Computed values

Calculations on HfB2O5 (I41/amd) with r2SCAN meta-GGA yield a theoretical density of 5.32 g/cm3, an energy above the lowest-energy combination of other phases of 98 meV/atom and an atomization energy per atom of 7.06 eV atom⁻¹.
With DFT (PBE), we obtain for Li2YNiAl2 (Cmcm) a theoretical density of 3.13 g/cm3, an energy above the lowest-energy combination of other phases of 86 meV/atom, an atomization energy per atom of 3.52 eV atom⁻¹ and a density of states at the Fermi level of 0.62 per eV per atom.
With r2SCAN meta-GGA, we obtain for CaIr (Pm3̄m) a theoretical density of 9.95 g/cm3, an atomization energy per atom of 4.67 eV atom⁻¹ and a density of states at the Fermi level of 0.47 per eV per atom.
With DFT (PBE), we obtain for TaOs (Pm3̄m) a theoretical density of 19.02 g/cm3, an atomization energy per atom of 8.47 eV atom⁻¹ and a density of states at the Fermi level of 1.27 per eV per atom.
Calculations on LuSc₂Pt₄In (R3̄m) with r2SCAN meta-GGA yield a theoretical density of 13.24 g/cm3, an atomization energy per atom of 5.85 eV atom⁻¹ and a density of states at the Fermi level of 0.52 per eV per atom.
With r2SCAN meta-GGA, we obtain for RbPt₄P (P3m1) a theoretical density of 9.04 g/cm3, an energy above the lowest-energy combination of other phases of 180 meV/atom, an atomization energy per atom of 4.63 eV atom⁻¹ and a density of states at the Fermi level of 0.69 per eV per atom.
Measurements on AgAuS (petrovskaite) find a density of 9.44 g/cm³ (X-ray density). Calculations on AgAuS (C2/c) with r2SCAN+rVV10 yield a theoretical density of 9.16 g/cm3 and an atomization energy per atom of 3.44 eV atom⁻¹.
Calculations on EuPtCd (Pnma) with r2SCAN meta-GGA yield a theoretical density of 11.03 g/cm3, an energy above the lowest-energy combination of other phases of -41 meV/atom, an atomization energy per atom of 3.81 eV atom⁻¹ and a density of states at the Fermi level of 0.58 per eV per atom.
With r2SCAN+rVV10, we obtain for Mg₆Bi₂PN (Fm3̄m) a theoretical density of 5.11 g/cm3, an energy above the lowest-energy combination of other phases of 26 meV/atom and an atomization energy per atom of 3.02 eV atom⁻¹.
With r2SCAN+rVV10, we obtain for Na₂FeSe₂ (Ibam) a theoretical density of 3.82 g/cm3, an energy above the lowest-energy combination of other phases of 1 meV/atom and an atomization energy per atom of 3.47 eV atom⁻¹.
With r2SCAN meta-GGA, we obtain for RbFeCrSe₂ (I4̄m2) a theoretical density of 4.86 g/cm3, an energy above the lowest-energy combination of other phases of 96 meV/atom and an atomization energy per atom of 3.57 eV atom⁻¹.
With r2SCAN+rVV10, we obtain for Ta₃ReTe₂ (P4mm) a theoretical density of 13.13 g/cm3, an energy above the lowest-energy combination of other phases of 244 meV/atom, an atomization energy per atom of 6.52 eV atom⁻¹ and a density of states at the Fermi level of 0.51 per eV per atom.
Calculations on LiBe2CrO4 (R-3m) with r2SCAN+U yield a theoretical density of 3.73 g/cm3 and an energy above the lowest-energy combination of other phases of 75 meV/atom.
Calculations on Cs₂CrBr₄ (Cmce) with r2SCAN+U+rVV10 yield a theoretical density of 4.19 g/cm3 and an energy above the lowest-energy combination of other phases of -1 meV/atom.
With r2SCAN meta-GGA, we obtain for Rb2KAu6 (P4/mmm) a theoretical density of 7.91 g/cm3, an energy above the lowest-energy combination of other phases of 98 meV/atom, an atomization energy per atom of 2.77 eV atom⁻¹ and a density of states at the Fermi level of 0.38 per eV per atom.
Measurements on Cs2Mn3S4 (Ibam) find a density of 3.83 g/cm³ (orthorhombic, single crystal, pycnometry). Calculations on Cs₂Mn₃S₄ (Ibam) with r2SCAN meta-GGA yield a theoretical density of 3.89 g/cm3, an energy above the lowest-energy combination of other phases of -86 meV/atom and an atomization energy per atom of 3.87 eV atom⁻¹.